Computed values

Formula, Symmetry, System, Functional, Result
LiLa2AuO2Se2, P-4m2, -, vdW-DF-C09, lowest Γ-point phonon frequency excluding acoustic modes (imaginary reported as negative) 39.47 cm^-1
ε-Au3In, -, "+1.5% biaxial strain in the (001) plane, other dimensions held", MACE-MPA-0 (machine-learned potential), lowest Γ-point phonon frequency excluding acoustic modes (imaginary reported as negative) 27.00 cm^-1
Ba2PI, R3m, -, PBEsol, "lowest Γ-point phonon frequency excluding acoustic modes (imaginary reported as negative) 54.13 cm^-1; lattice thermal conductivity (κ_xx + κ_yy + κ_zz)/3 at 300 K 1.396 W/m·K; κ_L (⊥ c, 300 K) 1.630 W/m·K; lattice thermal conductivity in the c direction at 300 K 0.928 W/m·K; average κ_L at 300 K (isotopically pure) 1.398 W/m·K"
rhombohedral graphite (carbon), R-3m, -0.8% biaxial strain in the (0001) plane, r²SCAN+rVV10, lowest Γ-point phonon frequency excluding acoustic modes (imaginary reported as negative) 876.4 cm^-1